DFT results

| crystal | case | method | remark | log10 of the net rate per site in s⁻¹, ignoring competing reactions (150 °C) | log10 of the net rate per site in s⁻¹, ignoring competing reactions (250 °C) | log10 of the net rate per site in s⁻¹, ignoring competing reactions (350 °C) | log10 of the net rate per site in s⁻¹, ignoring competing reactions (450 °C) |
|---|---|---|---|---|---|---|---|
| bare TiN(100) surface | reaction C7H5O2* → C7H5O* + O* at a full inhibitor layer of benzoic acid (bound by PhCOOH → C7H5O2* + ½ H2; 5.6 per nm²), 1.78 nm² cell | transition-state theory on optB88-vdW//r²SCAN+rVV10 | r2SCAN+rVV10 missed its lab check on layers' densities and losses; faster ways of decomposing weren't searched; the product can fall back, so it assumes a further step that takes 1 s; the products may lie far above their lowest places; with estimated vibrations | -26.5 | -21.5 | -18.1 | -15.6 |